Crystal & Method & Grafting energy [eV per site] \\
\hline
Ge(111) with coverages θ_Cl = 2/3 and θ_As = 1/3 at strain ε = +0.7% & VASP (PBE) & -0.351 \\